InGaZnO4 with an amorphous structure, O atom (bonded to 2 In, 1 Ga and 1 Zn; 2.92 Å from the defect) at an O vacancy holding one H (charge -1; as H on metal; the missing O was bonded to 2 In and 1 Zn; nearest metals In at 1.9 Å, Zn at 2.2 Å, In at 2.2 Å, Ga at 3.3 Å and Ga at 3.6 Å) by LAK on r2SCAN geometries (remark: such values missed their lab check; a learned potential made the glass; it may ionize in a larger cell; metals trap two of the electrons, and in HSE06 such forms are almost never as stable as charge +1; includes a lasting rearrangement of the glass; the sign means little, as η is near 1) => C_Q (e²qQ/h) of ¹⁷O -2.05 MHz